DFT results

| Crystal | Symmetry | Case | measured | Theory | Remark | Result |
|---|---|---|---|---|---|---|
| Ge | - | Cu_Ge center | Ge (Fd-3m): defect level above the valence band 43.21 meV, or 0.04321 eV (for Cu, acceptor, optical ionisation), defect level below the conduction band 0.26 eV (for Cu, acceptor) | r2SCAN with HSE06 band edges | an unsure finite-size correction; spin-orbit coupling matters here, and is left out; less sure for a partly filled d or f shell; may be too deep; a charge may not be stable; only probably shallow; this method missed its lab check | (0/-) charge transition level above the VBM 0.13 eV; (0/-) charge transition level below the CBM 0.63 eV |
| (101) face of α-cristobalite SiO2 carrying 4.9 NH2 per nm² | - | etch step (*O)3Si(OH) + H2O(g) + H2O(g) → (*O)2Si(OH)2 + *OH + H2O(g) (H2O breaking the Si-O back bond, with a second H2O as the proton's relay), 1.63 nm² cell | - | transition-state theory on RPBE//r2SCAN+rVV10 | r2SCAN+rVV10 missed its lab check on barriers; a lower path may exist; the surface is metastable, as it has a lower form | log10 of the rate constant in s⁻¹ for reaction from the adsorbed state at 25 °C -22.4; log10 of the rate constant in s⁻¹ for reaction from the adsorbed state at 250 °C -7.9; log10 of the rate constant in s⁻¹ for reaction from the adsorbed state at 600 °C -0.2 |
| rutile SnO2 | P42/mnm | In on Sn's site next to interstitial H, charge +1, spin 1/2, about C1 symmetry, nucleus: Sn with 6 O at 2.05 to 2.08 Å, 4.8 Å from the atom with the most spin | - | PBEsol on HSE06 geometries | - | Voronoi atomic spin population ρ -0.001 electrons |
| oxygen vacancy with an added hydrogen atom near the interface of monoclinic HfO2(001) deposited on amorphous SiO2 | - | 5.9 Å into the monoclinic HfO2 from interface 1 | - | HISS | one site in one model; includes a wider rearrangement of the stack; its depth differs with its charge; the same calculation in HSE06 missed its lab check | height of the +1/-1 charge-state transition level above the valence band maximum of monoclinic HfO2 5.89 eV |
| pristine (111) facet of Ir | - | ordered monolayer of the alkyne C6H10 (R-C≡CH → RCC* + ½ H2, R = butyl), 3.93 molecules per nm², 1 per cell | - | rev-vdW-DF2 | - | number of gauche defects in the tails 0 per cell; number of adsorbate–surface bonds averaged over the molecules 5 per molecule; mean bonding distance between carbon in the molecule and iridium in the surface 2.15 Å |
| NbC | Fm-3m | Rh diffusing by the vacancy mechanism, on C's site, paired with a vacancy of C | - | r2SCAN meta-GGA | not checked against measurements | binding energy of the solute–vacancy pair (positive values mean binding) -0.01 eV |
| intermediate of the gas-phase ligand exchange Rh(MeCp)(chd) + AlCl3 → Rh(chd)Cl + Al(MeCp)Cl2 | - | singlet, with both the old and the new bonds; chd: 1,3-cyclohexadiene | - | ωB97X-D3(BJ) | - | entropy minus the summed entropies of the isolated reactants, all at 1 bar and 298 K -181.9 J/(mol K); Rh···Cl separation in the additional bonding contact between the reactants 2.58 Å; Mayer bond order of the additional Rh–Cl bond between the two reactants 0.37; Σq_Hirshfeld (atoms of reactant 1) 0.22 e |
| Ga-Zn-O in the amorphous phase (Ga:Zn at. ratio 2:1) | - | Ga atom (bonded to 4 O; 3.96 Å from the defect) at interstitial H (charge +1; as a hydroxyl; nearest metals Ga at 2.3 Å, Ga at 2.6 Å, Ga at 2.7 Å, Ga at 3.1 Å and Ga at 3.3 Å) | - | r2SCAN meta-GGA | such values missed their lab check; a learned potential made the glass; includes a lasting rearrangement of the glass | ⁷¹Ga NMR quadrupolar coupling parameter C_Q -14.3 MHz; asymmetry parameter η of the electric field gradient tensor 0.10 |
| GaP | - | Ta_Ga center, in its lowest form at each charge | - | r2SCAN meta-GGA | not checked against measurements | relaxation volume of the defect with charge +1, electron chemical potential at the VBM 8.6 Å3; trace of the relaxation volume tensor for q = +1, EF at the CBM 5.5 Å3; min. slope of formation energy vs. (001) biaxial tensile strain across orientational variants of the defect, q = +1, EF = VBM -61 meV/%; biaxial strain coefficient of the defect formation energy ((001) plane, tensile positive), highest value over all orientations, charge state +1, Fermi energy at the valence-band edge -40 meV/%; lowest slope of formation energy vs. tensile strain among defect orientations, uniaxial stress along [110], charge +1, Fermi level at the valence band maximum -30 meV/%; max. dE_f/dε over orientations (uniaxial stress ∥ [110], tensile ε > 0, q = +1, EF = E_VBM) -20 meV/% |
| non-crystalline In–Ga–Zn oxide with [In]:[Ga]:[Zn] = 3:2:1 | - | O atom (bonded to 2 In and 1 Ga at 1.88 to 2.28 Å), defect-free, quenched sample 5 | - | HSE06 on r2SCAN geometries | such values missed their lab check; a learned potential made the glass | oxygen-17 quadrupolar coupling C_Q 5.64 MHz |
| unmodified ZrN (100) surface | - | ordered monolayer of the phosphonic acid C4H11O3P (R-PO(OH)2 → RPO3H* + ½ H2, R = butyl), 3.18 molecules per nm², 1 per cell | - | r2SCAN+rVV10 on rev-vdW-DF2 geometries | not checked against measurements | energy change per molecule on reaction of the gas with the uncoated surface (negative if energy is released) -4.48 eV; bare-substrate work function 2.28 eV |
| vacant O site in amorphous Al–Sn–Zn oxide (Al:Sn:Zn = 1:2:4) | - | mean over sites | - | HISS + transition-state theory with r2SCAN prefactors | a learned potential made the glass; not checked against measurements | log10(rate/s⁻¹) at T = 100 °C, vacancy migration by the lowest-barrier single hop, charge +2 2.8; log10(rate/s⁻¹) at T = 250 °C, vacancy migration by the lowest-barrier single hop, charge +2 5.8; log10(rate/s⁻¹) at T = 400 °C, vacancy migration by the lowest-barrier single hop, charge +2 7.4 |